Computed values

In3PAsSb [Pm], +2% biaxial strain in the (001) plane | PBEsol | computed E_gap: 0.00 eV
C6H4BrNO [P21] | r2SCAN+D3(BJ) (remark: doubtful) | electron effective mass m*: 3.87 m0
BaCuSeF [P4/nmm] | WC | computed min. direct gap: 1.334 eV [observed: band gap 3.0 eV (298 K, bulk sample, undoped)]
Fe3Co4Si [P4/mmm] | PET-OMat-S (machine-learned potential) | elastic constant C44: 132.4 GPa | ν (Hill average): 0.283 | longitudinal wave speed cL in a polycrystal: 5.770 km/s | S-wave velocity of the polycrystalline material: 3.173 km/s | Debye temperature ΘD from the average sound velocity: 469.6 K